At the Hartree-Fock level, NaN3 in C2/m shows a theoretical smallest direct gap of 13.08 eV. At the HISS level, triclinic Mg2PbGePAs3 in P1 shows a theoretical smallest direct gap of 1.544 eV, a mh* (harmonic average over directions) of 0.275 m₀, an arithmetic mean of the Voigt and Reuss shear moduli of 29.17 GPa, a VRH-averaged elastic modulus E of 75.23 GPa, an isotropic Poisson ratio (VRH) of 0.290 and a longitudinal acoustic velocity (polycrystalline average) of 4.571 km s⁻¹. According to DFT-HSE06, SnSe2 in R-3m (at 3 GPa) has a theoretical smallest direct gap of 0.894 eV. In experiments on SnSe2 (CdI2 type, P-3m1) at ambient pressure, the smallest direct gap is 1.62 eV (single crystal, 300 K, forbidden direct transitions, optical absorption edge). At the DFT-r2SCAN level, monoclinic Ba2Nb2O7 in C2/m (+1.5% uniaxial strain along [010]) shows a theoretical smallest direct gap of 4.814 eV. According to DFT-HSE06, CsRbAl2S4 in C2 (-3% uniaxial strain along [010], other dimensions held) has a theoretical smallest direct gap of 4.555 eV. According to B1WC, Mg3Zn3S5Se in P3m1 has a theoretical smallest direct gap of 2.928 eV. At the optPBE-vdW level, tetragonal Ba2HFI2 in P-4m2 (+1.6% uniaxial strain along [110], other dimensions held) shows a theoretical smallest direct gap of 3.748 eV. According to DFT-PBEsol, orthorhombic Bi2GeO5 in Cmc21 (+1% biaxial strain in the (001) plane) has a theoretical smallest direct gap of 2.543 eV. As measured, Bi2GeO5 (orthorhombic, Cmc21) has an optical gap of 3.35 eV (powder, nanostructure, from absorption edge near 370 nm, nanosheet microflowers, UV-vis diffuse reflectance). At the DFT-r2SCAN level, RbAgGaF5 in Pmmm (on the lattice of RbKGaF5) shows a theoretical smallest direct gap of 3.678 eV. At the GW (G0W0@r²SCAN) level, tetragonal CaCu2SiS4 in I-42m (+0.8% uniaxial strain along [100]) shows a theoretical smallest direct gap of 2.815 eV. At the DFT-HSE06 level, Cs2KNaOI2 in Immm shows a theoretical smallest direct gap of 2.768 eV. According to r²SCAN+rVV10, rhombohedral tin disulfide (SnS2) in R-3m (+1.5% uniaxial strain along [1-100]) has a theoretical smallest direct gap of 1.959 eV. Measurements on unstrained SnS2 (CdI2 type (C6), P-3m1) find a smallest direct gap of 2.88 eV (direct transition, optical absorption). At the DFT-HSE06 level, SrSnS2 in Cm (on the lattice of SrSnSe2) shows a theoretical smallest direct gap of 1.407 eV. At the DFT-r2SCAN level, monoclinic Ac2YTl3Te6 in C2/m (-1% biaxial strain in the (010) plane) shows a theoretical smallest direct gap of 1.915 eV. According to DFT-HSE06, hexagonal ScInS2 in P63/mmc has a theoretical smallest direct gap of 2.204 eV and a mh* (harmonic average over directions) of 0.290 m₀. According to DFT-HSE06, monoclinic YAl2GaN4 in Pm has a theoretical smallest direct gap of 3.915 eV.